Computed values

compound & symmetry & system & method & result \\
\hline
HfZrV6Ge4 & Amm2 & -1.2% biaxial strain in the (001) plane & MACE-MPA-0 (machine-learned potential) & strain energy 3.475 meV atom⁻¹; mean in-plane stress σ$_∥$ (positive = tensile) -3.136 GPa \\
rhombohedral Sc$_5$SeO$_4$ & R$\bar{3}$m & - & r²SCAN+D3(BJ)-ATM & electronic density of states near the Fermi level (within about 0.2 eV) 0.482 states/eV per atom \\